crystal	system	functional	remark	segregation energy from the same sort of site in bulk TiSi2 (negative if bound) at the most stable site [eV]
C54 TiSi2 (131) twin boundary with Mo substituting for Ti	coverage of 1.37 solute atoms per nm², with c the longest axis and a the shortest	r2SCAN meta-GGA	not checked against measurements; the solute's site lies off the boundary plane	0.07